Calculated properties

crystal & space group & case & theory & remark & substitution energy [eV] \\
\hline
K2PtCl6-type Rb$_2$TiCl$_6$ & - & $\mathrm{Ga_{Ti}}$, substitution level 1/4 & WC & doubtful: it includes the strain energy of another functional's geometry & 4.48 \\
rock-salt LaTe & Fm$\bar{3}$m, No. 225 & $\mathrm{Sc_{La}}$, substitution level 1/16 & DFT (PBE) & - & 1.35 \\
GaAl$_2$Sb$_3$ & I$\bar{4}$m2, No. 119 & $\mathrm{Se_{Sb}}$ (next to 4 Al), substitution level 1/15 & DFT (PBEsol) & - & -0.11 \\
NbWS$_4$ & P$\bar{6}$m2, No. 187 & $\mathrm{P_{S}}$ (next to 3 W), substitution level 1/16 & DFT (PBE) & doubtful: it includes the strain energy of another functional's geometry & 1.77 \\
CaZnC$_2$O$_6$ & R$\bar{3}$, No. 148 & $\mathrm{Al_{C}}$, substitution level 1/8 & r2SCAN+D3(BJ) & - & -0.04 \\
TiSnS$_3$Se & P3m1, No. 156 & $\mathrm{In_{Ti}}$ (next to 3 S and 3 Se), substitution level 1/6 & optB86b-vdW & doubtful: it includes the strain energy of another functional's geometry & 3.00 \\
ordered In$_{0.75}$Ga$_{0.25}$Se$_{0.75}$S$_{0.25}$ & P3m1, No. 156 & $\mathrm{Ge_{In}}$ (site 1 of 3), ε$_{biaxial}$ = +3%, strain plane (0001) in the ordered-cell basis, doping level 1/12 & MACE-MPA-0+D3(BJ) (machine-learned potential) & - & 0.86 \\
Co$_3$PdSi$_4$ & R3, No. 146 & $\mathrm{Ru_{Co}}$, substitution level 1/12 & PET-OMat-S (machine-learned potential) & - & -0.24 \\
VSiC$_2$ & R3m, No. 160 & $\mathrm{In_{V}}$, substitution level 1/7 & PET-OMat-S (machine-learned potential) & - & 1.46 \\
ordered HfGe$_{0.5}$Si$_{0.5}$O$_4$ & C2, No. 5 & $\mathrm{Nb_{Hf}}$ (site 2 of 2), substitution level 1/4 & PET-OMat-S (machine-learned potential) & - & 4.02 \\
Ta$_3$TiC$_4$ & Pm$\bar{3}$m, No. 221 & $\mathrm{Cl_{C}}$ (next to 6 Ta), substitution level 1/16 & DFT (PBEsol) & doubtful & 3.27 \\
BaPtP & P2$_1$3, No. 198 & $\mathrm{S_{P}}$, substitution level 1/8 & r2SCAN+rVV10 & doubtful: it includes the strain energy of another functional's geometry & -0.13 \\